Within DFT (LDA), Bi substituting for Se (site 2 of 2) in RbSe [P31m] (1 in 18) is found to have a calculated highest occupied to lowest unoccupied eigenvalue gap of 0.000 eV.
Within DFT-PBEsol, monoclinic Ba2SrCaSe2S2 [P2/m, No. 10] is found to have an atomic volume of 29.6 A^3/atom.
A neutral Sn-on-In antisite in Ni3InSnSe2 [R-3m] (28-atom cell) was studied in vdW-DF-cx, where its mean density of states in a window of roughly ±0.4 eV centred on EF equals 0.564 states/eV per atom.
Within OFR2, tetragonal Ga4Fe4N [I4/mmm, No. 139] (remark: doubtful: it includes the strain energy of another functional's geometry) is found to have a formation energy referenced to the I4/mmm phases of Fe8N and Ga8N of 120.0 meV per atom.